First-principles data

| formula | space group | system | method | polar phonon's effective energy [meV] |
|---|---|---|---|---|
| Sn2Sb2Se5 | P-3m1 | temperature: 900, bands: hse06, carriers: holes, doping: 19 | phonons at Γ and the response to a field (r2SCAN) | 19 |
| LaNa6Sb3 | Immm, no. 71 | - | phonons at Γ and the response to a field (r2SCAN) | 13 |
| Hg3ZnS4 | P3121 | - | phonons at Γ and the response to a field (r2SCAN+rVV10) | 14 |
| GeLi6Sb6SnTe14 | R3, no. 146 | temperature: 600, bands: hse06, carriers: electrons, doping: 19 | phonons at Γ and the response to a field (r2SCAN) | 17 |
| CaSn4Te5 | Imm2, no. 44 | temperature: 600, bands: hse06, carriers: holes, doping: 19 | phonons at Γ and the response to a field (r2SCAN+rVV10) | 15 |
| PbSnTe2 | R-3m | - | phonons at Γ and the response to a field (r2SCAN+rVV10) | 15 |
| tin tungstate | Pnna, no. 52 | temperature: 900, bands: hse06, carriers: electrons, doping: 19 | phonons at Γ and the response to a field (r2SCAN+U) | 56 |
| BiCaTe4 | P-3m1, no. 164 | temperature: 600, bands: hse06, carriers: holes, doping: 19 | phonons at Γ and the response to a field (r2SCAN) | 16 |
| CaMgSn2Te4 | P4mm, no. 99 | temperature: 300, bands: hse06, carriers: holes, doping: 19 | phonons at Γ and the response to a field (r2SCAN+rVV10) | 17 |
| AgBi5S8 | C2/m, no. 12 | temperature: 600, bands: hse06, carriers: holes, doping: 19 | phonons at Γ and the response to a field (r2SCAN) | 25 |